Calculated properties

- bare, unpassivated amorphous InGaZnO₄, surface In atom (bonded to 3 O, and to O of the adsorbate; 4.2 Å below the adsorbate-free surface's top heavy atom) beside adsorbed atomic O, adsorbed at an areal density of 0.86/nm²: HSE06 ΔSCF on r2SCAN+rVV10 geometries (remark: its lab check passed, but had no case like this; one small patch, and a learned potential made the glass; its calibration, in a metal, may not carry over; a bond of the surface opens) indium 3d5/2 ionisation energy referred to the adsorbate-free surface's vacuum level after calibration against a single measured line 450.68 eV
- amorphous SiO₂ with 4.1×10¹⁴ OH/cm², reaction O-H* + HfCl4 → O-HfCl3* + HCl at a full inhibitor layer of dichlorodimethylsilane (bound by SiMe2Cl2 + H* → SiC2H6Cl* + HCl; 2.8 per nm²), less one molecule per cell,, 1.45 nm² supercell, gas pressure 10 Pa: transition-state theory on optB88-vdW//r2SCAN+rVV10 (remark: not checked against measurements; one patch of a glass that a learned potential made; the slab has a lower form; with estimated vibrations) Arrhenius activation energy of the surface reaction starting from the adsorbed state at 250 °C 0.65 eV, log k (base 10, k in s⁻¹) for the surface reaction from the adsorbed state at 250 °C 6.8, log10 of the back-reaction rate constant in s⁻¹ at 250 °C 11.6, log10 of the reactive sticking probability at 250 °C -1.6